## Mo replacing Ni at the Σ9 (221) symmetric tilt boundary about [11̄0] in CsCl-type NiAl, solute coverage of one atom per 0.74 nm²
DFT (r2SCAN) results
remark: not checked against measurements
impurity segregation energy at the most favourable site with respect to a substitutional lattice site in bulk NiAl (negative = exothermic): -0.51 eV